Calculated properties

| Formula | Space group | Method | Result |
|---|---|---|---|
| GeGaSbSe | P3m1 | rev-vdW-DF2 | shear modulus (Hill average) 18.59 GPa; Young's modulus (Hill average) 46.19 GPa; elastic constant C11 83.55 GPa; elastic constant C12 19.91 GPa; elastic constant C13 20.03 GPa; elastic constant C33 25.90 GPa |
| FeCo2Pt5Ni2 | P2/m, no. 10 | SevenNet-0 (machine-learned potential) | shear modulus (Hill average) 70.18 GPa; Young's modulus (Hill average) 190.5 GPa; Poisson's ratio (Hill average) 0.357; longitudinal speed of sound in a polycrystal 4.490 km/s; transverse speed of sound in a polycrystal 2.115 km/s; elastic Debye temperature 298.3 K |